r2SCAN predicts that tetragonal Ca₂Fe₃RhAs₄ in P4₂/mcm, no. 132 (remark: the magnetic order is undecided) has a maximum local magnetic moment of 2.84 μ_B, a μ_0M_s of 0.17 T, an abs((N_↑ − N_↓)/(N_↑ + N_↓)) at EF of 9 % and an energy by which FM order is favored over the best competing order of -124 meV per magnetic atom.
r2SCAN+U+rVV10 predicts that orthorhombic CuGeO₃ in Pnma, no. 62 has a maximum local magnetic moment of 0.70 μ_B, a μ_0M_s of 0.00 T and an energy by which FM order is favored over the best competing order of -33 meV per magnetic atom.
r2SCAN predicts that triclinic Bi₆RuO₁₂ in P1̄, no. 2 has a maximum local magnetic moment of 1.06 μ_B, a μ_0M_s of 0.00 T and an energy by which FM order is favored over the best competing order of -5 meV per magnetic atom.
r2SCAN+U gives orthorhombic ZnFe₄SiO₈ in Imm2, no. 44 a maximum local magnetic moment of 3.87 μ_B, a μ_0M_s of 0.00 T and an energy by which FM order is favored over the best competing order of -12 meV per magnetic atom.
r2SCAN+rVV10 gives orthorhombic Ca₅P₃ in Pnma, no. 62 (remark: the magnetic order is undecided) a maximum local magnetic moment of 0.07 μ_B.
r2SCAN predicts that Cu7O3(AsO4)F5 in Fdd2 has a maximum local magnetic moment of 0.69 μ_B, a μ_0M_s of 0.00 T and an energy by which FM order is favored over the best competing order of -27 meV per magnetic atom.
r2SCAN predicts that LiMnPo2 in Pnnm has a maximum local magnetic moment of 4.24 μ_B, a μ_0M_s of 0.44 T, an abs((N_↑ − N_↓)/(N_↑ + N_↓)) at EF of 88 % and an energy by which FM order is favored over the best competing order of 87 meV per magnetic atom.
r2SCAN gives monoclinic SrLaAlTcO₆ in P2/m, no. 10 a maximum local magnetic moment of 1.47 μ_B, a μ_0M_s of 0.00 T and an energy by which FM order is favored over the best competing order of -210 meV per magnetic atom.
r2SCAN gives ScTiCo2 in Fm-3m a maximum local magnetic moment of 1.29 μ_B, a μ_0M_s of 0.21 T and an abs((N_↑ − N_↓)/(N_↑ + N_↓)) at EF of 75 %.
r2SCAN predicts that tetragonal Cr₂MnGe in P4̄2m, no. 111 (remark: the magnetic order is undecided) has a maximum local magnetic moment of 3.92 μ_B, a μ_0M_s of 0.05 T and an abs((N_↑ − N_↓)/(N_↑ + N_↓)) at EF of 7 %.
r2SCAN gives tetragonal TlNi₂Te₂ in I4/mmm, no. 139 a maximum local magnetic moment of 0.51 μ_B, a μ_0M_s of 0.11 T, an abs((N_↑ − N_↓)/(N_↑ + N_↓)) at EF of 17 % and an energy by which FM order is favored over the best competing order of 5 meV per magnetic atom.
r2SCAN predicts that orthorhombic BaCoN in Pbcm, no. 57 has a maximum local magnetic moment of 1.42 μ_B, a μ_0M_s of 0.00 T and an energy by which FM order is favored over the best competing order of -203.5 meV per magnetic atom.
r2SCAN+U gives orthorhombic YMnO₂(BO₃) in P2₁2₁2₁, no. 19 a maximum local magnetic moment of 2.54 μ_B, a μ_0M_s of 0.00 T and an energy by which FM order is favored over the best competing order of -4 meV per magnetic atom.
r2SCAN+U predicts that trigonal Mn₂MoO₆ in P312, no. 149 has a maximum local magnetic moment of 4.20 μ_B, a μ_0M_s of 0.24 T and an energy by which FM order is favored over the best competing order of -9 meV per magnetic atom.
r2SCAN+U gives CoRh3O6 in Pnma a maximum local magnetic moment of 2.32 μ_B, a μ_0M_s of 0.22 T, an abs((N_↑ − N_↓)/(N_↑ + N_↓)) at EF of 97 % and an energy by which FM order is favored over the best competing order of 9 meV per magnetic atom.
r2SCAN+rVV10 gives triclinic AlWO₅ in P1̄, no. 2 (remark: the magnetic order is undecided) a maximum local magnetic moment of 0.57 μ_B, a μ_0M_s of 0.08 T and an energy by which FM order is favored over the best competing order of 0.0 meV per magnetic atom.